Simulation summary

According to rigid-ion Morse (force field), ordered Mg0.75Zn0.25O (P4/mmm) (under biaxial strain of -0.8% in the (001) plane) has an energy relative to the unstrained structure of 1.275 meV/atom and a ⟨σ∥⟩ (tension positive) of -2.781 GPa. According to LAK, K2PtBr4 (P4/mmm) (under biaxial strain of +1% in the (001) plane) has an energy relative to the unstrained structure of 0.602 meV/atom and a ⟨σ∥⟩ (tension positive) of 0.344 GPa. According to DFT-PBEsol, ordered Mg0.5Zn0.5O (P3m1) ((0001) in-plane biaxial strain of +2%, no out-of-plane cell relaxation) has an energy relative to the unstrained structure of 7.693 meV/atom and a ⟨σ∥⟩ (tension positive) of 5.834 GPa. According to optB86b-vdW, B2 IrAl (Pm-3m) (-0.5% biaxial strain in the (001) plane) has an energy relative to the unstrained structure of 0.963 meV/atom and a ⟨σ∥⟩ (tension positive) of -1.608 GPa. At the MACE-MPA-0 (machine-learned potential) level, B2 YZn (uniaxially strained by -1.5% along [001]) shows an energy relative to the unstrained structure of 0.926 meV/atom and a uniaxial stress σ (positive in tension) of -0.847 GPa. According to Stillinger-Weber (force field), zinc-blende ZnSe (F-43m) (under biaxial strain of -1.5% in the (001) plane) has an energy relative to the unstrained structure of 2.920 meV/atom and a ⟨σ∥⟩ (tension positive) of -1.385 GPa. According to MACE-MPA-0 (machine-learned potential), ordered Ge0.25Si0.75 (P-4m2) ((001) in-plane biaxial strain of -2.4%, no out-of-plane cell relaxation) has an energy relative to the unstrained structure of 14.53 meV/atom and a ⟨σ∥⟩ (tension positive) of -4.918 GPa. At the PBE+D3(BJ) level, CuAu-ordered GaAlAs2 (P-4m2) (-2.4% uniaxial strain along [001]) shows an energy relative to the unstrained structure of 3.017 meV/atom and a uniaxial stress σ (positive in tension) of -1.701 GPa. At the PET-OMat-S+D3(BJ) (machine-learned potential) level, wurtzite ZnO (P63mc) (+1.5% biaxial strain in the (0001) plane) shows an energy relative to the unstrained structure of 3.447 meV/atom and a ⟨σ∥⟩ (tension positive) of 2.999 GPa. At the MEAM (force field) level, fcc Ti ((111) in-plane biaxial strain of +1.6%, no out-of-plane cell relaxation) shows an energy relative to the unstrained structure of 6.967 meV/atom and a ⟨σ∥⟩ (tension positive) of 3.802 GPa. According to PET-OMat-S (machine-learned potential), Ni3Si (Pm-3m) (-2.4% uniaxial strain along [110], other dimensions held) has an energy relative to the unstrained structure of 7.598 meV/atom and a uniaxial stress σ (positive in tension) of -9.497 GPa. According to DFT (LDA), Al2NP (R3m) (under biaxial strain of -0.8% in the (0001) plane) has an energy relative to the unstrained structure of 1.383 meV/atom and a ⟨σ∥⟩ (tension positive) of -1.833 GPa. According to GFN1-xTB (tight binding), cubic BAs (under biaxial strain of +0.75% in the (001) plane) has an energy relative to the unstrained structure of 1.481 meV/atom and a ⟨σ∥⟩ (tension positive) of 2.364 GPa. According to r2SCAN+D3(BJ), GeSSe (P3m1) (-0.5% uniaxial strain along [0001]) has an energy relative to the unstrained structure of 0.107 meV/atom and a uniaxial stress σ (positive in tension) of -0.151 GPa. According to MACE-MPA-0 (machine-learned potential), CuAu-ordered InGaP2 (P-4m2) (+1% biaxial strain in the (001) plane) has an energy relative to the unstrained structure of 1.499 meV/atom and a ⟨σ∥⟩ (tension positive) of 0.997 GPa. At the DFT-r2SCAN level, antifluorite K2Te (uniaxially strained by +1% along [001]) shows an energy relative to the unstrained structure of 0.243 meV/atom and a uniaxial stress σ (positive in tension) of 0.189 GPa.